First-principles data

An O atom (bonded to 2 In, 1 Ga and 1 Zn at 1.84 to 2.41 Å) in amorphous InGaZnO4 (defect-free, quenched sample 3) was studied in LAK on r²SCAN geometries (remark: such values missed their lab check; a learned potential made the glass), where its ¹⁷O quadrupole coupling constant (C_Q) equals -3.21 MHz.